DFT results

Crystal, Symmetry, Case, Method, Calculated bandgap energy [eV], experimental value
AgCuHgGeTe4, I-4, -, HSE, 0.5, -
La3BiTe2, Cmmm, -, r²SCAN+rVV10, 0.0, -
Ca5VO6, C2/m, -, HSE, 3.2, -
ordered Ga0.25Al0.75As, P-43m, -, HSEsol, 1.9, "Ga0.25Al0.75As (alloy, F-43m): band gap 2.0 eV (300 K, indirect, Schottky barrier photoresponse)"
Bi2Se2S, Pnma, -, HSE, 1.5, -
scandium silver oxide (Sc3AgO), P4/mbm, spin polarization neglected, r²SCAN, 0.0, -
Bi3GeSe6, R3, -, rev-vdW-DF2, 0.0, -
CuBSeS, Cc, -, HSE, 2.4, -
β-As2Te3, -, -, HSE, 0.5, "As2Te3 (amorphous): optical gap 0.83 eV (300 K, liquid quenched)"
Rb3Se2S, P-62m, -, HSE, 1.9, -
cubic Mg2Si, -, -, r²SCANh, 0.8, band gap 0.77 eV (cubic)
ScSbS3, P2_1/m, -, r²SCAN+D4, 0.9, -
zirconium selenide (ZrSe3), P2_1/m, -, TASK, 1.0, optical gap 1.25 eV (ZrSe3 type)
iron silicide (Fe4Si), I4/m, -, r²SCAN, 0.0, -
SrCaLaBiO6, Pc, -, r²SCANh, 3.9, -
Ca9Ge3O2, P-3m1, -, HSE, 0.7, -
YSb3S6, P2_1/m, -, HSE, 1.5, -
BiTeSe, C2/m, -, r²SCAN, 0.8, -
Ba3SeO6, R-3, -, r²SCANh, 4.6, -
Ag2CdSiTe2Se2, C2, -, G0W0 with spin-orbit coupling, 1.2, -
Be2PbGeSb4, I-4, -, HSE, 0.0, -
Zr2(PO4)2(SeO4), Pc, -, HSE, 5.5, -
yttrium indium sulfide (Y3InS6), Pnnm, -, HSE, 1.9, -
wurtzite-derived ZnSiN2, -, -, HSE, 4.8, -